sodium lanthanum indium chloride NaLaIn₂Cl₆ (R3); r2SCAN + spin-orbit coupling; valence spin splitting: 4 meV; conduction spin splitting: 32 meV; conduction spin splitting coefficient α: 0.22 eV Å